DFT results

crystal, system, theory, remark, nearest-neighbour W_ads–Si_surf distance [Å], nearest-neighbour distance from adsorbate W to surface W [Å], nearest-neighbour O_ads–Si_surf distance [Å], nearest-neighbour O_ads–W_surf distance [Å], W-F bond length of the adsorbed species [Å], W-O bond length of the adsorbed species [Å]
WOF adsorbed on Si-terminated tetragonal WSi2(112) precovered with 9.6 F per nm², 1.24 nm² cell, rev-vdW-DF2, "the surface itself rearranges; the layer rearranges into a higher form than its reference, and a lower one may exist; may include a further rebuilding of the surface", 2.48, 2.94, 1.75, 2.23, 1.87, 1.97